Computed values

orthorhombic Ti2FeCo2 (Immm), [001] axis strained uniaxially by +2%
functional: GGA-PBEsol
a: 3.827 Å
cell length b: 4.687 Å
c: 7.163 Å
crystal density: 6.964 g/cm^3
average distance from each atom to its closest neighbor: 2.327 Å
min. Fe–1NN distance: 2.278 Å